Q: What does HSE06 give for Hf-site La paired with Hf-site Mg in HfO2 (Pca21) (charge 0, spin 1/2, about C1 symmetry, nucleus: Hf with 7 O at 2.03 to 2.26 Å, 2.11 Å from the atom with the most spin) (remark: the electron may be partly the host's own; the isotropic part lacks core polarization)?
A: The principal ¹⁷⁷Hf hyperfine value (smallest in size) is -19.5 MHz, the principal ¹⁷⁷Hf hyperfine value (middle in size) is -20.2 MHz and the principal ¹⁷⁷Hf hyperfine value (largest in size) is -22.1 MHz.

Task: estimate the RPBE//r²SCAN+rVV10 result for the reaction CH3* + H* → CH4(g) (recombinative desorption) at two bonded surface atoms (Ga-CH3 and N-H) on otherwise clean GaN(10-10) slab with a single Si atom in the nearest like top site that has no bond to the site (1.32 nm² cell) (remark: r2SCAN+rVV10 missed its lab check on barriers).
Answer: activation barrier 2.35 eV and reverse barrier (from the adsorbed products) 1.12 eV

Task: estimate the B2GP-PLYP-D3(BJ)//ωB97X-D3(BJ) result for the gas-phase ion-pair dissociation e⁻ + WCl5(NiPr2) → WCl4(NiPr2)⁺ + Cl⁻ + e⁻ (remark: not checked against measurements).
Answer: thermochemical threshold energy at 0 K 5.88 eV

Task: estimate the r²SCAN+rVV10 on rescaled rev-vdW-DF2 geometries result for inward diffusion of B at the W(110) surface (1.8 B atoms/nm², from its most stable site up to 2.15 Å deep to that 2.15 to 4.3 Å deep) (remark: not checked against measurements).
Answer: overall barrier (without zero-point energy) 2.84 eV

Q: What does HSE06 on r²SCAN+rVV10 geometries give for a freestanding SnO2 thin film with (100) surfaces and 2 cation layers derived from the orthorhombic α-PbO2-type structure (Pbcn) (indexed on a 4.7 × 5.7 × 5.2 Å cell, bare) (remark: not checked against measurements; the k-mesh can miss a band edge)?
A: The ionisation energy (mean of both faces) is 9.04 eV, the electron affinity (mean of both faces) is 6.13 eV and the theoretical band gap (counting any surface states) is 2.91 eV.

Task: estimate the RPBE result for MoSi2 (P6222) (C40 structure, in tension along [2-1-10], other stresses relaxed) (remark: treated as a metal, though r2SCAN gives it a small gap).
Answer: true tensile stress (at 15% tensile strain) 27.4 GPa, true tensile stress (at 17.5% tensile strain) 27.8 GPa, true tensile stress (at 20% tensile strain) 27.5 GPa and true tensile stress (at 22.5% tensile strain) 26.3 GPa

Q: What does RPBE on rescaled rev-vdW-DF2 geometries give for zirconium substituted for one silicon atom 1.4 Å beneath the silicon-terminated (011) surface of RhSi with the MnP-type structure (axes b < a < c) (remark: the same calculation in rev-vdW-DF2 missed its lab check on pure metals; a whole plane shifted sideways, so it may depend on the slab's size)?
A: The substitution energy (Zr taken from solid Zr, Si returned to solid Si) is 1.24 eV.

Task: estimate the r2SCAN result for Cd-site Cr in zinc-blende CdTe (F-43m) (net spin 4 μB at charge 0 and 5 μB at charge -1) (remark: this method missed its lab check).
Answer: transition level above valence band (0/-1) 1.07 eV and transition level below conduction band (0/-1) 0.10 eV
When CdTe (F-43m) is measured, the defect level above the valence band is 1.3 eV (for Cr, single acceptor (0/-)).

Q: What does ωB97X-D3(BJ) give for the product complex of the gas-phase ligand exchange Al(CH3)2Cl + Al(N(CH3)2)3 → Al(N(CH3)2)(CH3)2 + Al(N(CH3)2)2Cl (singlet)?
A: The entropy at 298 K and 1 bar relative to the separated reactants is -220.7 J/(mol K), the Al-N distance (additional bond between the two reactants) is 1.97 Å, the Al-N Mayer bond order (additional bond between the two reactants) is 0.60 and the total Hirshfeld charge on the first reactant's atoms is -0.21 e.

Task: estimate the r²SCAN+rVV10 result for one Sr atom on free-standing monolayer 1H-MoS2 with Re in place of one Mo (remark: this method missed its lab check).
Answer: binding energy (at its deepest site, against the free atom, positive if bound) 2.14 eV, energy relative to the free atom (at the transition state for passing through) 5.62 eV, energy relative to bulk Sr (at its deepest site) -0.16 eV, energy relative to bulk Sr (at the transition state for passing through) 7.59 eV, energy relative to an adatom on the pristine sheet (at its deepest site) -0.38 eV and energy relative to an adatom on the pristine sheet (at the transition state for passing through) 7.37 eV

Q: What does HSE06 give for Ti-site Mn in rutile (TiO2) (charge -1, spin 2, about D2h symmetry, nucleus: O with 2 Ti at 1.86 to 1.87 Å and 1 Mn at 2.09 Å, 2.09 Å from the atom with the most spin, mean of 2 alike)?
A: The isotropic ¹⁷O hyperfine coupling a is -14.1 MHz, the axial ¹⁷O hyperfine coupling b (A∥ = a + 2b) is -1.03 MHz, the quadrupole coupling eQVzz/h of ¹⁷O is -1.54 MHz, the field-gradient asymmetry η is 0.66, the net spin on the atom (in its Voronoi cell) is 0.038 electrons and the net s spin on the atom (in its PAW sphere) is 0.006 electrons.

Task: estimate the r²SCAN on HSE06 geometries result for Si-site P paired with Si-site Sc in 4H-SiC (P63mc) (4H polytype, charge +1, spin 1/2, on the quasi-cubic site of Si and the quasi-cubic site of Si, about C1 symmetry, nucleus: Si with 4 C at 1.86 to 1.90 Å, 1.88 Å from the atom with the most spin).
Answer: net spin on the atom (in its Voronoi cell) 0.002 electrons